crystal; space group; system; theory; remark; overall reaction energy per atom removed [eV]
a-HfF₄; -; reaction Hf* + 4 F* + 2 SiH4(g) → Hf vacancy + HfH2F2(g) + 2 SiH3F(g) at a top Hf atom (originally bonded to 6 F), 1.39 nm² cell; RPBE//r2SCAN+rVV10; "r2SCAN+rVV10 missed its lab check on which materials etch; one site of one small amorphous model"; 2.93
solid CuCl₂; C2/m; etch reaction CuCl2(s) + 2 HBr(g) → CuBr2(g) + 2 HCl(g); RPBE//r2SCAN+rVV10; only r2SCAN+rVV10 has a lab check's verdict; 0.07
LaF₃(0001); -; reaction La* + 3 F* + 2 CH4(g) → La vacancy + LaF(CH3)2(g) + 2 HF(g) at a top La atom (originally bonded to 9 F), 1.33 nm² cell; HSE06-D3(BJ)//r2SCAN+rVV10; r2SCAN+rVV10 missed its lab check on which materials etch; 11.36
HfF₄(100) with a single HfF₄ unit added; -; reaction Hf* + 4 F* + 2 HCl(g) → HfF2Cl2(g) + 2 HF(g) at the added Hf atom (originally bonded to 6 F), 1.52 nm² cell; rev-vdW-DF2//r2SCAN+rVV10; r2SCAN+rVV10 missed its lab check on which materials etch; 1.80
fivefold site of GaF₃(011̄2); -; reaction Ga* + 3 F* + 3 HNMe2(g) → Ga vacancy + Ga(NMe2)3(g) + 3 HF(g) at a top Ga atom (originally bonded to 5 F), 2.01 nm² cell; ωB97M-V//r2SCAN+rVV10; r2SCAN+rVV10 missed its lab check on which materials etch; 5.96
ZnF₂(110); -; reaction Zn* + 2 F* + 2 CH4(g) → Zn vacancy + Zn(CH3)2(g) + 2 HF(g) at a top Zn atom (originally bonded to 5 F), 1.65 nm² cell; r2SCAN+rVV10; this method missed its lab check on which materials etch; 5.83
β-ZrF₄(100) plus one ZrF₄ formula unit; -; reaction Zr* + 4 F* + HCl(g) → ZrF3Cl(g) + HF(g) at the added Zr atom (originally bonded to 6 F), 1.54 nm² cell; RPBE//r2SCAN+rVV10; r2SCAN+rVV10 missed its lab check on which materials etch; 0.03
a-AlF₃; -; reaction Al* + 3 F* + SiBr4(g) → Al vacancy + AlF2Br(g) + SiFBr3(g) at a top Al atom (originally bonded to 5 F), 1.39 nm² cell; RPBE//r2SCAN+rVV10; "r2SCAN+rVV10 missed its lab check on which materials etch; one site of one small amorphous model"; 2.16
fluorinated bixbyite In2O3(111), with 3.4 F per nm²; -; reaction In* + 3 F* + Ga(NMe2)3(g) → In vacancy + InF2(NMe2)(g) + GaF(NMe2)2(g) at a top In atom (originally bonded to 3 O and 3 F), 1.78 nm² cell; HSE06-D3(BJ)//r2SCAN+rVV10; r2SCAN+rVV10 missed its lab check on which materials etch; 5.81
α-Al₂O₃(0001) slab with a fluorinated surface holding 15.3 F per nm²; -; reaction Al* + 3 F* + pyridine(g) → Al vacancy + AlF3(py)(g) (py = pyridine) at a top Al atom (originally bonded to 3 O and 3 F), 1.37 nm² cell; ωB97M-V//r2SCAN+rVV10; not checked against measurements; 2.74
fluorine-terminated m-HfO₂(1̄11) with a F surface density of 18.3 nm⁻²; -; reaction Hf* + 4 F* + 2 CH3CN(g) → Hf vacancy + HfF4(CH3CN)2(g) at a top Hf atom (originally bonded to already come out onto the surface, 6.3 Å from its site, and has 6 F), in a rebuilt form of the surface, 1.31 nm² cell; HSE06-D3(BJ)//r2SCAN+rVV10; "not checked against measurements; the surface has many rebuilt forms, and lower ones may exist; the surface is metastable, as it has a lower form"; 1.39
a-AlOF; -; reaction Al* + 3 F* + 2 Hhfac(g) → Al vacancy + AlF(hfac)2(g) + 2 HF(g) at a top Al atom (originally bonded to 4 F and 2 O), in a rebuilt form of the surface, 1.39 nm² cell; r2SCAN+rVV10; "this method missed its lab check on which materials etch; one site of one small amorphous model"; 4.52